r²SCAN+rVV10 predicts that Hg3Tl6Se2S [C2/m, No. 12] has a mean atomic volume of 29.8 A^3/atom.
r²SCAN gives LaYCo [P21/m, No. 11] a mean atomic volume of 26.5 A^3/atom.